Computed values

We ran RPBE//r2SCAN+rVV10 on the reaction O-Ta(OEt)4* + H2O → O-Ta(OH)(OEt)3* + EtOH (co-reactant's ligand exchange; following O-H* + Ta(OEt)5 → O-Ta(OEt)4* + EtOH; the grafted Ta is bonded to one O and one OH of the surface) on low-cristobalite SiO2(101) carrying 4.9 single (Q³) SiOH groups per 100 Å² (1.63 nm² cell) (remark: not checked against measurements) and found that its E(pre-reaction complex) − E(surface) − E(gas-phase reactant) is -0.35 eV, its E(separated products) − E(separated reactants) is -0.03 eV, its reaction energy at the best site found, after byproduct desorption and relative to the separated reactants is -0.22 eV, its reaction energy ΔE_r before product desorption, referenced to the separated reactants is -0.27 eV and its desorption energy of the gaseous byproduct is 0.24 eV.
We ran r2SCAN+rVV10 on the etch step (*N)2(*NH)Si(OCH3) + HCl(g) → (*N)2SiCl(OCH3)···*NH2 (HCl adding across the Si-N back bond (to *NH)) on β-Si3N4(0001) (NH2: 6.0 nm⁻², NH: 6.0 nm⁻²) (1.50 nm² cell) (remark: not checked against measurements; a proton is already shared or passed in the adsorbed state) and found that its E_ads = E(surface + reactant) − E(surface) − E(reactant) is -1.09 eV.
We ran RPBE//r2SCAN+rVV10 on the etch step (*Ge)(*GeH)2GeBr + HF(g) → (*Ge)(*GeH)GeBrF + *GeH2 (HF breaking the Ge-Ge chain bond) on Ge(110), with one H on each top Ge atom (1.36 nm² cell) (remark: not checked against measurements) and found that its E_ads = E(surface + reactant) − E(surface) − E(reactant) is -0.12 eV, its reaction energy from separated reactants to product is 1.48 eV and its reaction energy E_rxn of product formation at the best site located, referenced to infinitely separated reactants is 1.41 eV.
When the etch step (*Si)(*SiH)2Si• + CF4(g) → (*Si)(*SiH)2SiF + CF3(g) (the dangling bond taking F from CF4) on H-terminated Si(110) (one H per surface Si atom) (1.25 nm² cell) is calculated with HSE06-D3(BJ)//r2SCAN+rVV10 (remark: not checked against measurements), the E_ads = E(surface + reactant) − E(surface) − E(reactant) is -0.12 eV, the E(separated products) − E(separated reactants) is -0.14 eV, the reaction energy before product desorption (relative to isolated reactants) is -0.27 eV and the desorption energy E_des of the volatile product is 0.13 eV.